First-principles data

Formula, Symmetry, Functional, Result
In1 Ni1 Se2, Cc, r2SCAN, magnitude of the In quadrupole coupling constant 27.9 MHz; highest nuclear quadrupole resonance frequency of indium 4.31 MHz
N1 O2 Ti6, P-31m, r2SCAN, magnitude of the O quadrupole coupling constant 0.368 MHz; highest nuclear quadrupole resonance frequency of oxygen 0.110 MHz; EFG V_zz (N) -0.37 ×10²¹ V/m²; EFG asymmetry (N) 0.00; magnitude of the N quadrupole coupling constant 0.184 MHz; highest nuclear quadrupole resonance frequency of nitrogen 0.138 MHz
Cr1 K1 Mn1 Se3, P2_1/m, r2SCAN, magnitude of the Mn quadrupole coupling constant 21.7 MHz; highest nuclear quadrupole resonance frequency of manganese 6.51 MHz; EFG V_zz (Cr) 1.45 ×10²¹ V/m²; EFG asymmetry (Cr) 0.46; magnitude of the Cr quadrupole coupling constant 5.27 MHz; highest nuclear quadrupole resonance frequency of chromium 2.73 MHz
Ag3 Ba2 Ga1 Ge4, P-4m2, r2SCAN, magnitude of the Ga quadrupole coupling constant 13.8 MHz; highest nuclear quadrupole resonance frequency of gallium 6.90 MHz
C3HI2NS, P2_1/c, r²SCAN+rVV10, magnitude of the N quadrupole coupling constant 3.69 MHz; highest nuclear quadrupole resonance frequency of nitrogen 2.81 MHz; EFG V_zz (S) 16.8 ×10²¹ V/m²; EFG asymmetry (S) 0.56; magnitude of the S quadrupole coupling constant 28.3 MHz; highest nuclear quadrupole resonance frequency of sulfur 14.8 MHz
Na2SrThTe4, P2/m, r²SCAN+rVV10, magnitude of the Th quadrupole coupling constant 1009 MHz; highest nuclear quadrupole resonance frequency of thorium 291 MHz
Ni1 Pd1 Sb6, C2/m, r²SCAN+rVV10, magnitude of the Pd quadrupole coupling constant 19.2 MHz; highest nuclear quadrupole resonance frequency of palladium 5.50 MHz
SrSc5In3, P63/mcm, r2SCAN, magnitude of the In quadrupole coupling constant 108 MHz; highest nuclear quadrupole resonance frequency of indium 17.5 MHz
La4ZrSn3, I4/mcm, r2SCAN, magnitude of the Zr quadrupole coupling constant 10.7 MHz; highest nuclear quadrupole resonance frequency of zirconium 3.20 MHz
C26H28Cl2N4O2RuS2, C2, r²SCAN+rVV10, magnitude of the O quadrupole coupling constant 9.44 MHz; highest nuclear quadrupole resonance frequency of oxygen 2.82 MHz; EFG V_zz (S) -11.9 ×10²¹ V/m²; EFG asymmetry (S) 0.37; magnitude of the S quadrupole coupling constant 20.0 MHz; highest nuclear quadrupole resonance frequency of sulfur 10.2 MHz
TiNiZn3, Pm-3m, r2SCAN, magnitude of the Ni quadrupole coupling constant 5.34 MHz; highest nuclear quadrupole resonance frequency of nickel 2.67 MHz
SrCu2P4, Fddd, r2SCAN, magnitude of the Cu quadrupole coupling constant 8.78 MHz; highest nuclear quadrupole resonance frequency of copper 4.85 MHz; EFG V_zz (P) -10.2 ×10²¹ V/m²; EFG asymmetry (P) 0.74